CsErHgS3 [Cmcm]
functional: r2SCAN+rVV10
remark: 4f levels left out
calculated minimum direct energy gap: 2.43 eV
calculated Eg^SOC: 2.41 eV
calculated smallest same-k valence-to-conduction gap with SOC: 2.41 eV

K3Ni2O4 [P2_1/m]
functional: r2SCAN+U
3p orbital population per K atom (occupied states): 5.9
occupied K 3p band center relative to the valence band maximum: -13.32 eV
3d orbital population per Ni atom (occupied states): 8.3
occupied Ni 3d band center relative to the valence band maximum: -2.66 eV
2p orbital population per O atom (occupied states): 5.1
occupied O 2p band center relative to the valence band maximum: -2.88 eV